compound; space group; theory; result
Gd2ZnGa3; Cm; DFT (r2SCAN); "mean Bader charge (Gd) 1.36 e; mean Bader charge (Zn) -0.49 e; mean Bader charge (Ga) -0.74 e"
FePd2Rh; No. 59; DFT (r2SCAN); "mean Bader charge (Fe) 0.79 e; mean Bader charge (Rh) -0.20 e; mean Bader charge (Pd) -0.29 e"
CsPuSe3Zn; No. 63; r2SCAN+rVV10; "mean Bader charge (Cs) 0.81 e; mean Bader charge (Zn) 0.73 e; mean Bader charge (Pu) 1.72 e; mean Bader charge (Se) -1.09 e"
AuO12Sc6; No. 148; DFT (r2SCAN); "mean Bader charge (Au) 1.75 e; mean Bader charge (Sc) 2.12 e; mean Bader charge (O) -1.20 e"
Mn6Si6Zr; No. 191; DFT (r2SCAN); "mean Bader charge (Zr) 1.61 e; mean Bader charge (Mn) 0.14 e; mean Bader charge (Si) -0.41 e"
Li3O6Ru2; No. 12; DFT (r2SCAN); "mean Bader charge (Li) 0.91 e; mean Bader charge (Ru) 1.87 e; mean Bader charge (O) -1.07 e"
AsBa2GeSb; No. 11; r2SCAN+rVV10; "mean Bader charge (Ba) 1.31 e; mean Bader charge (Ge) -0.28 e; mean Bader charge (Sb) -0.99 e; mean Bader charge (As) -1.34 e"
Ni3Pt4Ta2; No. 12; DFT (r2SCAN); "mean Bader charge (Ta) 1.67 e; mean Bader charge (Ni) -0.04 e; mean Bader charge (Pt) -0.81 e"